Relaxed structures from a DFT study of the Al vacancy at the As core of the 90° Shockley partial in AlAs (F-43m)

They can include metastable forms and reference structures, such as a clean host or a free molecule. Learned potentials proposed many of the starting structures, and made any amorphous part.

The defect in the dipole's cell (Al287As288, charge -3), relaxed in r2SCAN:
575
Lattice="19.6482 -19.728 0.0167 22.0094 19.728 -0.0284 0 0 16.0645" pbc="T T T"
Al 22.729 -16.025 0.013
As 22.634 -13.563 0.007
As 15.687 -13.549 0.011
Al 18.006 -12.732 0.009
As 17.981 -10.265 0.007
As 10.993 -10.249 0.018
Al 20.302 -9.448 0.005
As 20.34 -6.985 0.005
As 27.23 -7.008 0.001
Al 22.662 -6.158 0.002
Al 29.541 -6.197 0.023
Al 8.609 -6.122 0.017
As 29.607 -3.761 0.024
As 36.247 -3.777 0.016
As 8.515 -3.665 0.018
As 22.788 -3.698 -0.004
Al 3.806 -2.863 0.012
Al 18.215 -2.865 0
Al 25.118 -2.862 -0.003
As 18.588 -0.423 -0.006
Al 28.008 0.345 0.006
Al 1.091 0.415 0.019
Al 7.929 0.404 0.039
As 28.31 2.818 -0.012
As 21.211 2.875 -0.005
As 35.475 2.856 0.026
Al 23.554 3.701 -0.001
Al 37.78 3.707 -0.014
Al 16.697 3.761 -0.001
As 30.665 6.122 0.025
As 16.76 6.203 0.008
As 23.651 6.166 0
Al 19.059 7.006 0.002
Al 25.992 6.97 0.011
Al 32.993 6.983 0.009
As 12.156 9.426 -0.007
As 26.009 9.443 0.002
As 19.069 9.457 0.009
Al 14.453 10.242 0.033
Al 21.371 10.284 -0.001
Al 28.336 10.274 0.013
As 21.32 12.744 -0.003
As 28.299 12.745 -0.005
Al 16.7 13.51 0.007
Al 23.627 13.566 -0.009
As 23.506 16.026 -0.019
Al 18.851 16.843 -0.013
As 3.433 -0.416 0.074
As 14.413 12.683 0.086
Al 31.885 -2.831 0.246
Al 30.746 3.618 0.174
Al 13.98 0.618 0.251
As 32.213 -0.438 0.959
Al 11.655 0.608 1.36
As 34.676 -0.571 1.763
As 12.258 -3.57 1.858
As 29.095 -0.546 1.933
Al 24.405 0.41 1.939
As 10.975 2.935 1.921
As 16.972 -16.84 2.015
Al 19.278 -16.019 2.02
As 19.174 -13.558 2.016
As 26.069 -13.525 1.991
Al 14.495 -12.726 2.019
Al 21.482 -12.739 2.014
As 21.45 -10.281 2.011
As 28.34 -10.276 1.997
As 14.493 -10.245 2.013
Al 23.756 -9.452 2.011
Al 30.654 -9.506 2.012
Al 9.831 -9.398 2.035
Al 16.822 -9.431 2.017
As 30.638 -7.081 2.02
As 16.862 -6.963 2.02
As 23.783 -7.001 2.008
As 9.841 -6.899 2.023
Al 19.2 -6.151 2.015
Al 26.094 -6.19 2.005
Al 12.191 -6.055 1.953
As 5.027 -3.669 2.028
As 19.334 -3.691 2.019
As 26.179 -3.749 1.995
Al 35.081 -2.979 2.024
Al 21.678 -2.857 2.004
Al 28.467 -2.874 1.989
Al 14.704 -2.812 1.986
As 22.034 -0.41 1.988
Al 17.553 0.411 2.033
Al 39.294 0.428 1.98
As 4.229 2.87 2.001
As 17.778 2.873 2.007
As 24.726 2.867 1.99
Al 27.124 3.639 2
Al 20.086 3.703 2.008
Al 34.124 3.654 2.011
Al 6.491 3.756 1.964
Al 13.241 3.799 1.971
As 27.167 6.128 2.008
As 13.301 6.233 2.006
As 20.188 6.165 2.01
As 34.193 6.152 1.999
Al 8.718 7.016 1.957
Al 15.609 6.997 2.015
Al 22.503 6.993 2.009
As 15.611 9.438 2.032
As 29.522 9.444 2.021
As 22.527 9.459 2.008
Al 17.906 10.264 2.017
Al 24.848 10.282 2.008
As 17.858 12.714 2.019
As 24.81 12.751 2.002
Al 20.145 13.556 2.005
Al 27.131 13.592 2.005
As 20.024 16.013 1.992
Al 22.309 16.851 1.987
As 21.977 19.306 1.988
Al 32.911 -6.232 2.127
Al 7.353 -2.79 2.06
As 15.276 -0.417 2.063
Al 4.639 0.423 2.057
As 31.898 2.674 2.085
Al 29.52 6.943 2.05
As 7.021 -0.341 2.179
As 32.827 -3.81 2.274
As 11.797 -0.384 3.677
Al 27.85 0.334 3.807
Al 35.68 0.415 3.844
Al 11.201 -2.756 3.929
As 38.093 -0.411 3.935
As 20.442 -16.851 4.025
Al 22.74 -16.026 4.028
As 15.683 -13.56 4.022
As 22.631 -13.569 4.022
Al 18.002 -12.74 4.024
Al 24.929 -12.742 4.015
As 10.994 -10.267 4.036
As 17.983 -10.274 4.02
As 24.886 -10.293 4.016
Al 20.303 -9.453 4.019
Al 27.191 -9.488 4.009
Al 13.316 -9.396 4.014
As 27.186 -7.057 4.016
As 20.345 -6.992 4.017
As 13.338 -6.902 3.995
Al 29.499 -6.303 4.025
Al 22.663 -6.159 4.014
Al 15.698 -6.117 4.027
Al 8.683 -6.005 4.035
As 29.462 -3.903 3.992
As 36.257 -3.757 4.036
As 22.791 -3.703 4.01
As 15.803 -3.65 4.036
As 8.712 -3.486 4.04
Al 3.785 -2.873 4.026
Al 25.118 -2.87 3.994
Al 18.189 -2.848 4.023
As 3.438 -0.42 4.018
As 25.47 -0.429 3.958
Al 1.112 0.42 4.001
Al 14.095 0.395 4.038
Al 20.934 0.419 4.025
As 28.285 2.791 4.008
As 14.331 2.867 3.965
As 21.227 2.874 4.011
As 35.443 2.876 3.982
As 7.569 3.014 3.998
Al 30.739 3.524 4.022
Al 16.631 3.691 4.006
Al 23.57 3.696 3.996
Al 37.768 3.695 3.987
Al 9.87 3.787 3.95
As 9.862 6.231 3.96
As 16.728 6.15 4.02
As 23.665 6.168 4.009
Al 12.16 7.022 4.008
Al 19.033 6.975 4.015
Al 26.006 6.981 4.007
Al 32.99 6.959 4.006
As 19.055 9.433 4.019
As 12.151 9.455 4.017
As 26.032 9.464 4.011
Al 14.461 10.229 4.044
Al 21.358 10.27 4.015
Al 28.364 10.314 4.018
As 21.311 12.73 4.011
As 28.361 12.807 4.008
Al 16.704 13.523 4.031
Al 23.617 13.557 4.007
As 23.491 16.016 3.996
Al 18.85 16.866 3.987
As 18.585 -0.407 4.08
As 30.672 6.063 4.066
As 14.434 12.659 4.08
Al 31.64 -2.919 4.297
Al 8.046 0.613 4.273
As 31.081 -0.538 4.787
Al 10.368 0.605 5.384
As 28.842 -0.639 5.826
As 34.783 -0.47 5.925
Al 39.284 0.419 5.938
As 10.985 2.938 5.936
As 16.955 -16.849 6.025
Al 19.27 -16.028 6.032
As 19.168 -13.565 6.034
As 26.066 -13.525 6.038
Al 14.505 -12.729 6.027
Al 21.478 -12.746 6.032
As 14.491 -10.251 6.018
As 21.444 -10.286 6.03
As 28.341 -10.277 6.018
Al 23.751 -9.459 6.022
Al 30.65 -9.492 6.043
Al 9.831 -9.404 6.04
Al 16.823 -9.44 6.026
As 16.868 -6.976 6.021
As 23.771 -7.009 6.026
As 9.84 -6.906 6.04
Al 19.204 -6.158 6.024
Al 26.083 -6.212 6.023
Al 12.187 -6.057 6.023
As 26.144 -3.771 6.023
As 5.003 -3.701 6.026
As 19.341 -3.701 6.02
As 12.248 -3.568 6.024
Al 28.458 -3.04 6.004
Al 21.685 -2.864 6.017
Al 35.097 -2.927 6.03
Al 7.316 -2.807 6.03
As 22.059 -0.419 6.02
Al 24.398 0.422 5.974
As 4.219 2.875 6.026
As 17.754 2.869 6.019
As 24.714 2.876 6.009
Al 13.273 3.73 5.981
Al 20.077 3.693 6.013
Al 27.093 3.663 5.976
Al 34.269 3.67 6.036
Al 6.491 3.755 6.031
As 27.156 6.143 6.019
As 13.296 6.181 6.002
As 20.182 6.157 6.022
As 34.197 6.152 6.018
Al 8.72 7.009 5.98
Al 15.598 6.98 6.029
Al 22.5 6.983 6.014
Al 29.504 6.959 6.034
As 15.607 9.426 6.049
As 22.523 9.448 6.02
As 29.517 9.453 6.031
Al 17.906 10.248 6.027
Al 24.844 10.268 6.017
As 17.866 12.697 6.026
As 24.8 12.735 6.013
Al 20.148 13.559 6.016
Al 27.119 13.569 6.01
As 20.024 16.02 5.997
Al 22.312 16.857 6.002
As 21.997 19.317 5.98
As 30.64 -7.062 6.05
Al 32.94 -6.278 6.107
Al 14.664 -2.79 6.063
As 6.746 -0.408 6.104
Al 4.471 0.413 6.065
Al 17.386 0.421 6.071
As 32.887 -3.856 6.174
As 14.997 -0.344 6.185
As 31.957 2.806 6.156
Al 32.512 0.378 6.476
As 10.22 -0.402 7.683
Al 10.834 -2.783 7.937
Al 27.938 0.391 7.908
Al 35.931 0.387 7.889
As 20.433 -16.854 8.043
Al 22.73 -16.025 8.046
As 15.678 -13.559 8.042
As 22.635 -13.562 8.04
Al 18.001 -12.737 8.043
Al 24.924 -12.699 8.032
As 17.977 -10.27 8.04
As 24.9 -10.252 8.032
Al 20.3 -9.45 8.038
Al 27.212 -9.451 8.025
Al 13.321 -9.431 8.031
As 13.365 -6.953 8.008
As 20.339 -6.987 8.038
As 27.231 -7.002 8.033
Al 22.661 -6.159 8.034
Al 8.608 -6.125 8.05
Al 15.715 -6.147 8.031
As 29.606 -3.753 8.05
As 36.259 -3.789 8.024
As 15.851 -3.689 8.027
As 22.788 -3.697 8.034
Al 3.805 -2.864 8.043
Al 18.214 -2.867 8.031
Al 25.117 -2.864 8.022
As 18.591 -0.424 8.023
As 25.544 -0.42 7.964
As 38.251 -0.432 7.981
Al 1.092 0.415 8.049
Al 20.918 0.421 8.006
As 28.256 2.841 8.001
As 35.476 2.83 8.042
As 7.632 2.879 8.011
As 21.215 2.875 8.024
As 14.412 3.016 8.016
Al 23.557 3.701 8.013
Al 37.79 3.7 8.021
Al 9.888 3.769 7.951
Al 16.698 3.762 8.03
As 9.859 6.21 7.983
As 16.76 6.204 8.039
As 23.651 6.165 8.027
Al 12.165 6.987 8.011
Al 19.059 7.006 8.032
Al 25.99 6.968 8.026
Al 32.992 6.957 8.028
As 12.156 9.423 8.021
As 26.007 9.441 8.03
As 19.067 9.458 8.039
Al 21.37 10.283 8.029
Al 28.335 10.27 8.038
As 21.318 12.743 8.026
As 28.298 12.741 8.026
Al 16.71 13.496 8.032
Al 23.627 13.565 8.022
As 23.505 16.025 8.011
Al 18.864 16.833 8.012
As 10.989 -10.27 8.053
Al 29.545 -6.209 8.055
As 8.514 -3.666 8.051
As 3.433 -0.416 8.106
Al 7.928 0.404 8.071
Al 30.659 3.61 8.099
As 30.656 6.106 8.062
Al 14.458 10.226 8.062
As 14.424 12.666 8.107
Al 31.924 -3.003 8.244
Al 13.981 0.618 8.281
As 32.488 -0.61 8.793
Al 11.655 0.608 9.391
As 34.784 -0.613 9.817
As 12.257 -3.573 9.89
As 16.977 -16.844 10.05
As 19.174 -13.558 10.049
As 26.069 -13.526 10.023
Al 21.484 -12.737 10.047
As 14.474 -10.28 10.046
As 21.453 -10.277 10.043
As 28.34 -10.277 10.029
Al 16.809 -9.45 10.049
Al 30.657 -9.519 10.043
Al 23.761 -9.446 10.043
As 23.791 -6.991 10.041
Al 19.192 -6.159 10.047
Al 26.104 -6.18 10.039
Al 12.19 -6.06 9.985
As 26.198 -3.722 10.033
Al 21.671 -2.859 10.037
Al 14.702 -2.813 10.017
As 28.846 -0.478 9.981
As 22.018 -0.41 10.022
Al 24.376 0.423 9.969
Al 39.302 0.427 10.01
As 4.23 2.87 10.032
As 10.975 2.935 9.952
As 17.78 2.873 10.038
As 24.709 2.874 10.024
Al 20.089 3.704 10.038
Al 27.09 3.663 10.032
Al 6.492 3.755 9.996
Al 13.242 3.798 10.002
As 27.153 6.14 10.04
As 34.148 6.076 10.035
As 13.302 6.232 10.037
As 20.188 6.165 10.041
Al 8.719 7.014 9.989
Al 15.61 6.994 10.048
Al 22.503 6.993 10.038
As 22.526 9.458 10.039
Al 17.908 10.26 10.049
Al 24.847 10.279 10.039
As 24.809 12.748 10.034
Al 20.149 13.551 10.038
Al 27.129 13.592 10.035
As 20.025 16.009 10.025
Al 22.312 16.848 10.019
As 21.98 19.304 10.021
Al 19.285 -16.018 10.053
Al 14.472 -12.77 10.052
Al 9.83 -9.405 10.065
As 30.644 -7.092 10.05
As 16.854 -6.978 10.053
As 9.84 -6.906 10.055
As 5.025 -3.67 10.059
As 19.327 -3.696 10.052
Al 35.138 -3.044 10.061
Al 28.514 -2.935 10.05
Al 7.351 -2.79 10.092
As 15.276 -0.419 10.094
Al 4.639 0.423 10.089
Al 17.554 0.412 10.062
Al 34.191 3.567 10.053
Al 29.502 6.947 10.077
As 15.613 9.435 10.067
As 29.518 9.443 10.051
As 17.86 12.712 10.052
Al 32.933 -6.294 10.159
As 7.021 -0.341 10.212
As 31.763 2.777 10.18
As 32.878 -3.867 10.295
Al 31.084 0.393 10.525
As 11.798 -0.384 11.707
Al 24.931 -12.741 12.047
As 24.888 -10.291 12.048
Al 27.192 -9.49 12.041
Al 13.313 -9.404 12.047
As 27.187 -7.055 12.048
As 20.343 -6.994 12.049
As 13.335 -6.909 12.026
Al 22.662 -6.16 12.047
As 29.49 -3.92 12.046
As 22.787 -3.702 12.042
Al 25.113 -2.878 12.041
Al 11.2 -2.756 11.96
As 25.403 -0.423 12.01
As 38.11 -0.421 11.969
Al 1.114 0.42 12.035
Al 27.721 0.398 11.953
Al 35.715 0.407 11.957
As 14.332 2.868 11.997
As 21.224 2.876 12.045
As 35.451 2.857 12.046
As 7.569 3.013 12.03
Al 16.633 3.691 12.039
Al 23.564 3.702 12.041
Al 37.784 3.693 12.023
Al 9.87 3.786 11.982
As 9.863 6.23 11.992
As 23.661 6.171 12.044
Al 12.161 7.018 12.04
Al 19.034 6.975 12.049
As 26.029 9.464 12.045
Al 21.358 10.268 12.049
As 21.31 12.729 12.046
As 28.359 12.81 12.038
Al 23.617 13.555 12.04
As 23.49 16.014 12.03
Al 18.863 16.854 12.028
As 20.445 -16.852 12.058
Al 22.744 -16.025 12.06
As 15.676 -13.567 12.057
As 22.633 -13.568 12.053
Al 18 -12.743 12.055
As 10.991 -10.277 12.067
As 17.98 -10.278 12.053
Al 20.301 -9.455 12.051
Al 29.505 -6.331 12.06
Al 15.695 -6.122 12.058
Al 8.682 -6.005 12.065
As 36.268 -3.768 12.097
As 15.799 -3.653 12.068
As 8.711 -3.486 12.07
Al 3.784 -2.874 12.059
Al 18.184 -2.85 12.055
As 3.439 -0.421 12.051
As 18.578 -0.408 12.112
Al 14.097 0.395 12.068
Al 20.924 0.422 12.061
As 28.229 2.83 12.069
As 30.653 6.1 12.111
As 16.728 6.151 12.054
Al 32.992 6.949 12.056
Al 26 6.983 12.053
As 19.054 9.433 12.054
As 12.153 9.45 12.05
Al 14.464 10.221 12.084
Al 28.359 10.318 12.05
As 14.439 12.652 12.133
Al 16.712 13.51 12.072
Al 30.652 3.602 12.205
Al 31.703 -3.034 12.313
Al 8.046 0.613 12.305
As 31.188 -0.619 12.846
Al 10.369 0.605 13.415
As 28.88 -0.623 13.837
As 28.342 -10.278 14.05
As 34.774 -0.473 13.993
Al 24.371 0.431 14.048
Al 39.286 0.42 13.986
As 10.985 2.938 13.969
Al 13.274 3.73 14.014
Al 20.075 3.693 14.05
As 13.296 6.181 14.036
Al 8.72 7.008 14.012
As 24.8 12.735 14.046
Al 27.119 13.57 14.043
As 20.025 16.02 14.042
Al 22.313 16.856 14.037
As 21.998 19.316 14.012
As 16.96 -16.848 14.061
Al 19.274 -16.027 14.064
As 19.169 -13.564 14.064
As 26.066 -13.526 14.07
Al 14.503 -12.731 14.067
Al 21.48 -12.745 14.063
As 14.49 -10.252 14.051
As 21.446 -10.284 14.061
Al 23.753 -9.456 14.054
Al 30.652 -9.496 14.076
Al 9.831 -9.399 14.072
Al 16.823 -9.441 14.06
As 30.641 -7.068 14.087
As 16.867 -6.976 14.053
As 23.775 -7.005 14.057
As 9.84 -6.902 14.068
Al 19.203 -6.159 14.056
Al 26.088 -6.208 14.06
Al 12.188 -6.056 14.053
As 26.157 -3.763 14.055
As 5.003 -3.701 14.058
As 19.337 -3.701 14.05
As 12.247 -3.567 14.054
Al 28.478 -3.043 14.058
Al 21.679 -2.864 14.053
Al 35.092 -2.926 14.087
Al 7.317 -2.807 14.062
Al 14.663 -2.789 14.095
As 6.747 -0.407 14.136
As 22.041 -0.418 14.057
Al 4.471 0.413 14.097
Al 17.383 0.421 14.106
As 4.219 2.875 14.059
As 17.754 2.869 14.052
As 24.705 2.882 14.055
Al 27.084 3.667 14.09
Al 34.256 3.666 14.096
Al 6.491 3.755 14.063
As 27.151 6.148 14.065
As 34.194 6.15 14.061
As 20.181 6.158 14.056
Al 15.598 6.981 14.065
Al 22.5 6.984 14.054
Al 29.493 6.981 14.101
As 15.607 9.427 14.091
As 22.523 9.449 14.055
As 29.513 9.469 14.062
Al 17.906 10.248 14.065
Al 24.844 10.269 14.054
As 17.866 12.697 14.071
Al 20.148 13.558 14.053
Al 32.932 -6.261 14.152
As 14.995 -0.344 14.217
As 31.945 2.791 14.208
As 32.875 -3.836 14.266
Al 32.526 0.363 14.669
As 10.221 -0.401 15.715
As 13.368 -6.942 16.039
Al 10.835 -2.782 15.969
As 25.571 -0.425 15.985
As 38.237 -0.424 16.016
Al 20.914 0.422 16.049
Al 35.907 0.402 15.971
As 7.633 2.88 16.044
As 14.411 3.016 16.049
Al 9.888 3.77 15.983
As 9.859 6.211 16.015
Al 12.165 6.99 16.045
As 20.432 -16.854 16.076
Al 24.923 -12.701 16.064
As 24.898 -10.254 16.064
Al 27.211 -9.453 16.057
Al 13.326 -9.418 16.064
Al 15.718 -6.141 16.063
As 15.852 -3.684 16.059
